Calculated properties

HfPd4Au3 [P4/mmm] | r2SCAN meta-GGA | zz component of the Hf electric-field-gradient tensor in its principal axis system: -2.29 ×10²¹ V/m² | EFG asymmetry parameter η at the Hf site: 0.00 | Hf quadrupolar coupling constant C_Q (absolute value): 187 MHz | highest NQR transition frequency for Hf: 40.1 MHz | zz component of the Pd electric-field-gradient tensor in its principal axis system: -5.21 ×10²¹ V/m² | EFG asymmetry parameter η at the Pd site: 0.13
Hf4NbC5 [R-3m] | r2SCAN meta-GGA | zz component of the Nb electric-field-gradient tensor in its principal axis system: -3.00 ×10²¹ V/m² | EFG asymmetry parameter η at the Nb site: 0.00 | Nb quadrupolar coupling constant C_Q (absolute value): 23.2 MHz | highest NQR transition frequency for Nb: 3.87 MHz
Ba2FePtO6 [R-3m] | r²SCAN+U | zz component of the Fe electric-field-gradient tensor in its principal axis system: 0.69 ×10²¹ V/m² | EFG asymmetry parameter η at the Fe site: 0.00
Ba3Ag4Bi4 [Immm] | r²SCAN+rVV10 | zz component of the Ag electric-field-gradient tensor in its principal axis system: 2.09 ×10²¹ V/m² | EFG asymmetry parameter η at the Ag site: 0.73
BaCdGaF7 [C2/c] | r2SCAN meta-GGA | zz component of the Ba electric-field-gradient tensor in its principal axis system: 5.44 ×10²¹ V/m² | EFG asymmetry parameter η at the Ba site: 0.33 | Ba quadrupolar coupling constant C_Q (absolute value): 31.1 MHz | highest NQR transition frequency for Ba: 15.8 MHz | zz component of the Ga electric-field-gradient tensor in its principal axis system: -2.20 ×10²¹ V/m² | EFG asymmetry parameter η at the Ga site: 0.82
MgIrO4 [P21/c] | r2SCAN meta-GGA | zz component of the Mg electric-field-gradient tensor in its principal axis system: -1.14 ×10²¹ V/m² | EFG asymmetry parameter η at the Mg site: 0.80 | Mg quadrupolar coupling constant C_Q (absolute value): 5.50 MHz | highest NQR transition frequency for Mg: 1.50 MHz
Sr2MgRh4As3 [P-4m2] | r2SCAN meta-GGA | zz component of the Sr electric-field-gradient tensor in its principal axis system: 2.33 ×10²¹ V/m² | EFG asymmetry parameter η at the Sr site: 0.21 | Sr quadrupolar coupling constant C_Q (absolute value): 17.2 MHz | highest NQR transition frequency for Sr: 2.86 MHz | zz component of the Mg electric-field-gradient tensor in its principal axis system: 0.14 ×10²¹ V/m² | EFG asymmetry parameter η at the Mg site: 0.00
CsV3Br12 [R3c] | r²SCAN+U+rVV10 | zz component of the Cs electric-field-gradient tensor in its principal axis system: 4.51 ×10²¹ V/m² | EFG asymmetry parameter η at the Cs site: 0.00 | Cs quadrupolar coupling constant C_Q (absolute value): 0.374 MHz | highest NQR transition frequency for Cs: 0.080 MHz | zz component of the V electric-field-gradient tensor in its principal axis system: -4.67 ×10²¹ V/m² | EFG asymmetry parameter η at the V site: 0.14
Ba2MgAg6Al [R-3m] | r2SCAN meta-GGA | zz component of the Ba electric-field-gradient tensor in its principal axis system: -4.77 ×10²¹ V/m² | EFG asymmetry parameter η at the Ba site: 0.00 | Ba quadrupolar coupling constant C_Q (absolute value): 27.2 MHz | highest NQR transition frequency for Ba: 13.6 MHz | zz component of the Mg electric-field-gradient tensor in its principal axis system: -2.27 ×10²¹ V/m² | EFG asymmetry parameter η at the Mg site: 0.00
Ni7Pt2Cu [P-1] | r2SCAN meta-GGA | zz component of the Cu electric-field-gradient tensor in its principal axis system: -1.45 ×10²¹ V/m² | EFG asymmetry parameter η at the Cu site: 0.84 | Cu quadrupolar coupling constant C_Q (absolute value): 7.73 MHz | highest NQR transition frequency for Cu: 4.29 MHz
AgInAl4Te8 [C2] | r²SCAN+rVV10 | zz component of the Ag electric-field-gradient tensor in its principal axis system: -0.90 ×10²¹ V/m² | EFG asymmetry parameter η at the Ag site: 0.38 | zz component of the In electric-field-gradient tensor in its principal axis system: 1.79 ×10²¹ V/m² | EFG asymmetry parameter η at the In site: 0.69 | In quadrupolar coupling constant C_Q (absolute value): 33.5 MHz | highest NQR transition frequency for In: 5.36 MHz
Fr3VCl6·4H2O [Immm] | r²SCAN+U | zz component of the V electric-field-gradient tensor in its principal axis system: -7.75 ×10²¹ V/m² | EFG asymmetry parameter η at the V site: 0.05 | V quadrupolar coupling constant C_Q (absolute value): 9.75 MHz | highest NQR transition frequency for V: 2.09 MHz | zz component of the O electric-field-gradient tensor in its principal axis system: -14.2 ×10²¹ V/m² | EFG asymmetry parameter η at the O site: 0.53
Ba2IrPtGe [P4/nmm] | r2SCAN meta-GGA | zz component of the Ge electric-field-gradient tensor in its principal axis system: -1.75 ×10²¹ V/m² | EFG asymmetry parameter η at the Ge site: 0.00 | Ge quadrupolar coupling constant C_Q (absolute value): 8.31 MHz | highest NQR transition frequency for Ge: 1.38 MHz
PbCuInCl6 [P-31c] | r²SCAN+rVV10 | zz component of the Pb electric-field-gradient tensor in its principal axis system: 0.38 ×10²¹ V/m² | EFG asymmetry parameter η at the Pb site: 0.00 | zz component of the Cu electric-field-gradient tensor in its principal axis system: 0.51 ×10²¹ V/m² | EFG asymmetry parameter η at the Cu site: 0.00 | Cu quadrupolar coupling constant C_Q (absolute value): 2.73 MHz | highest NQR transition frequency for Cu: 1.37 MHz
CoW3(PO4)6 [R3] | r²SCAN+U | zz component of the Co electric-field-gradient tensor in its principal axis system: 9.40 ×10²¹ V/m² | EFG asymmetry parameter η at the Co site: 0.00 | Co quadrupolar coupling constant C_Q (absolute value): 95.5 MHz | highest NQR transition frequency for Co: 20.5 MHz
Cu2Mn3V(PO4)6 [P1] | r²SCAN+U | zz component of the V electric-field-gradient tensor in its principal axis system: 6.42 ×10²¹ V/m² | EFG asymmetry parameter η at the V site: 0.99 | V quadrupolar coupling constant C_Q (absolute value): 8.07 MHz | highest NQR transition frequency for V: 1.55 MHz
BaHgF6 [R-3m] | r2SCAN meta-GGA | zz component of the Ba electric-field-gradient tensor in its principal axis system: 1.13 ×10²¹ V/m² | EFG asymmetry parameter η at the Ba site: 0.00 | Ba quadrupolar coupling constant C_Q (absolute value): 6.45 MHz | highest NQR transition frequency for Ba: 3.22 MHz | zz component of the F electric-field-gradient tensor in its principal axis system: 20.5 ×10²¹ V/m² | EFG asymmetry parameter η at the F site: 0.19
lanthanum selenite [Pnma] | r2SCAN meta-GGA | zz component of the La electric-field-gradient tensor in its principal axis system: 7.07 ×10²¹ V/m² | EFG asymmetry parameter η at the La site: 0.63 | La quadrupolar coupling constant C_Q (absolute value): 35.2 MHz | highest NQR transition frequency for La: 7.23 MHz
ScTaNi4Al2 [P4/mmm] | r2SCAN meta-GGA | zz component of the Sc electric-field-gradient tensor in its principal axis system: -0.40 ×10²¹ V/m² | EFG asymmetry parameter η at the Sc site: 0.00 | Sc quadrupolar coupling constant C_Q (absolute value): 2.11 MHz | highest NQR transition frequency for Sc: 0.451 MHz | zz component of the Ta electric-field-gradient tensor in its principal axis system: 1.02 ×10²¹ V/m² | EFG asymmetry parameter η at the Ta site: 0.00
ordered CaNi2Ge1.5Si0.5 [P-4m2] | r2SCAN meta-GGA | zz component of the Ca electric-field-gradient tensor in its principal axis system: 0.78 ×10²¹ V/m² | EFG asymmetry parameter η at the Ca site: 0.27 | Ca quadrupolar coupling constant C_Q (absolute value): 0.772 MHz | highest NQR transition frequency for Ca: 0.164 MHz | zz component of the Si electric-field-gradient tensor in its principal axis system: -3.57 ×10²¹ V/m² | EFG asymmetry parameter η at the Si site: 0.00
Tl4YNp3S8 [R-3m] | r²SCAN+rVV10 | zz component of the Y electric-field-gradient tensor in its principal axis system: 1.79 ×10²¹ V/m² | EFG asymmetry parameter η at the Y site: 0.00
AcAg(SeO4)2 [P-1] | r2SCAN meta-GGA | zz component of the Ag electric-field-gradient tensor in its principal axis system: 4.20 ×10²¹ V/m² | EFG asymmetry parameter η at the Ag site: 0.91 | zz component of the Ac electric-field-gradient tensor in its principal axis system: -7.25 ×10²¹ V/m² | EFG asymmetry parameter η at the Ac site: 0.64
Zn2Ti3O8 [C2/m] | r2SCAN meta-GGA | zz component of the Zn electric-field-gradient tensor in its principal axis system: 3.75 ×10²¹ V/m² | EFG asymmetry parameter η at the Zn site: 0.20 | Zn quadrupolar coupling constant C_Q (absolute value): 11.1 MHz | highest NQR transition frequency for Zn: 3.29 MHz
Sc4Ta2Ga3C3 [C2/c] | r2SCAN meta-GGA | zz component of the Ta electric-field-gradient tensor in its principal axis system: 6.80 ×10²¹ V/m² | EFG asymmetry parameter η at the Ta site: 0.03 | Ta quadrupolar coupling constant C_Q (absolute value): 522 MHz | highest NQR transition frequency for Ta: 112 MHz